r²SCAN+U run on orthorhombic CuMgTiO4 (space group Imma) finished: net moment = 0.00 μB/atom
r2SCAN meta-GGA run on Ti2Ta3V3O16 (space group P1) finished: density = 6.64 g/cm³, energy above competing phases = 8 meV/atom, cohesive energy = 6.87 eV/atom
r2SCAN meta-GGA run on cubic In4AsTe3 (space group Pm-3m) finished: bulk modulus = 51 GPa
r²SCAN+D4 run on triclinic C12H13BNF (space group P1) finished: volume = 9.5 Å³/atom
DD-r²SCANH with spin-orbit coupling run on RuSi2 (space group Cmce) finished: computed band gap = 1.04 eV
r²SCANh run on monoclinic Li3MgGeP3 (space group Cc) finished: computed least direct gap = 2.30 eV, density = 2.40 g/cm³, energy above competing phases = 40 meV/atom
HSE06 hybrid DFT run on CsLuW2O8 (space group P-3m1) finished: computed least direct gap = 6.34 eV, computed band gap with spin-orbit coupling = 6.17 eV
r2SCAN meta-GGA run on cubic Pt3O4 (110) (space group Pm-3n) finished: surface energy = 1.56 J/m2
r2SCAN meta-GGA run on orthorhombic Tb2Co2GeC (space group Immm) finished: energy of formation = -0.48 eV/atom
r2SCAN meta-GGA run on trigonal Cd2Hf(CN2)N2 (space group P-3m1) finished: electrons' distance to the next band at their edge = 1.99 eV, holes' least distance to the next band, among the states near their edge = 0.00 eV, hole mass in the lightest direction = 0.52 mₑ, hole mass in the heaviest direction = 28.52 mₑ, distance from the holes' edge to the other spin's = 0.00 eV, holes' distance to the next band at their edge = 0.00 eV
r2SCAN meta-GGA run on monoclinic Sr2EuNb4O8Te (space group P2_1/m) (remark: the magnetic order is undecided) finished: net moment = 0.44 μB/atom
r2SCAN meta-GGA run on orthorhombic Cs2HgGe (space group Cmcm) finished: volume = 41.5 Å³/atom